Ta2Nb3VN6 (space group P3) by PBEsol -> heat of formation -1.3 eV/atom
hafnium disulphide (HfS2) (space group P63/mmc), 2D sheet, 1 layer by LDA -> energy of cleavage 0.2 J/m^2